Simulation summary

## Mn2O6Zn in P-31m, No. 162
HSE06 results
magnetization M: 0.44 μB/atom

## CoNi3Cu2 in P3m1
BEEF-vdW results
magnetization M: 0.53 μB/atom

## Al4Cr, (101)-oriented slab, approximately 12 Å in thickness, {215}-oriented in the parent tetragonal frame, gold in place of the outermost aluminum
HSEsol results
magnetization M: 0.60 μB/atom

## MoNiO6Sr2 in Fm-3m, No. 225
PBEsol results
magnetization M: 0.20 μB/atom

## Cu4Ni4Pd in I4/mmm, No. 139, (100) face, 7.6 Å thick
HSE06 results
magnetization M: 0.36 μB/atom

## Co3Fe2Mn4NiPd2 in I4mm, No. 107
r2SCAN+rVV10 results
magnetization M: 2.36 μB/atom

## As2BaNiTi, (100)-oriented slab, roughly 12 Å in thickness, outermost Ti sites occupied by Hf
r²SCAN results
magnetization M: 0.10 μB/atom

## CrLiSe2 in P-3m1, No. 164, (10-10) face, 9.5 Å thick
HSE06 results
magnetization M: 0.75 μB/atom

## As2BaCrCu in I-4m2, No. 119, (100) face, 6.1 Å thick
WC results
remark: doubtful: the cells may differ in a second way, such as a distortion that only some of them made, so their differences needn't come from the stated change
magnetization M: 0.55 μB/atom

## MoO6Ta2 in C2/m, No. 12
r2SCAN+D3(BJ)-ATM results
magnetization M: 0.37 μB/atom

## Co2Fe2Ni in R3m, No. 160
HSE06 results
magnetization M: 2.13 μB/atom

## HfO4V in Pmc21, No. 26
PBEsol results
magnetization M: 0.17 μB/atom

## CoRhW in Imm2, No. 44
HSE12s results
magnetization M: 0.66 μB/atom

## Pt2CoCu4 in C2/m
PBEsol results
magnetization M: 0.23 μB/atom

## BaF4Ni in Cmc21, No. 36, (010) face, 7.2 Å thick
PBEsol results
magnetization M: 0.33 μB/atom

## CoCuGe2Hf2 in P3m1, No. 156, (11-20) face, 6.1 Å thick
PBEsol results
magnetization M: 0.08 μB/atom

## NiO3Tl in Pnma, No. 62, (100) face, 5.3 Å thick
PBEsol results
magnetization M: 0.17 μB/atom

## Al3Cr in P63/mmc, No. 194, (0001) face, 4.5 Å thick
PBEsol results
magnetization M: 0.50 μB/atom

## B2Ba2CoO6 in C2/m, No. 12
HSE06 results
remark: not the ground state
magnetization M: 0.27 μB/atom

## Au3Ni8 in C2/m, No. 12
PBEsol results
magnetization M: 0.38 μB/atom

## Cr3Pd2, (110) film, about 8 Å thick, with Ta for the outermost Cr
PBEsol results
magnetization M: 0.09 μB/atom

## Co3Ge3Ti2W in Amm2, No. 38, (010) face, 5.2 Å thick
r²SCAN results
magnetization M: 0.57 μB/atom

## FeNi5Pd2 in I4/mmm, No. 139, (100) face, 7.3 Å thick
HSE12s results
magnetization M: 1.04 μB/atom

## FeHf2Mn3 in P63/mmc, No. 194, (10-10) face, 4.2 Å thick
PBEsol results
magnetization M: 1.39 μB/atom